DFT results

r2SCAN+U gives MnSbO4 in Pnc2 a Mn-site μ_spin magnitude (incl. SOC) of 3.48 Bohr magnetons.
r2SCAN+rVV10 predicts that Cl3 Ir1 O1 in P42/mnm, no. 136 has an Ir-site μ_spin magnitude (incl. SOC) of 0.04 Bohr magnetons.